{"formula": "amorphous oxide of In and Ga in the atomic ratio 1:2", "case": "O atom (bonded to 1 In and 2 Ga; 3.24 Å from the defect) at an O vacancy (charge 0; the missing O was bonded to 1 In and 2 Ga; nearest metals Ga at 1.7 Å, In at 1.8 Å, Ga at 2.4 Å, Ga at 3.4 Å and Ga at 3.4 Å)", "xc": "r²SCAN", "remark": "such values missed their lab check; a learned potential made the glass; it may ionize in a larger cell", "¹⁷O quadrupole coupling C_Q (eQV_zz/h) [MHz]": 4.16, "quadrupole asymmetry parameter η": 0.55}